With HSE06 ΔSCF on r2SCAN+rVV10 geometries, we obtain for a surface F atom (bonded to Hf; 0.5 Å below the adsorbate-free surface's top heavy atom) beside intact adsorbed HCOOH on fluorinated monoclinic HfO2(-111) surface (18.3 F/nm²) (θ = 0.76 nm⁻²) (remark: its lab check passed, but had no case like this; the surface is metastable, as it has a lower form; a bond of the surface opens) a BE(F 1s) relative to E_vac of the surface prior to adsorption (single-line experimental calibration) of 691.15 eV.